* MoAu in Pmmn: MACE-MPA-0 (machine-learned potential) (remark: doubtful: it relaxed to a cell whose proportions differ from the given one's by over 8%) volume 17 Å3/atom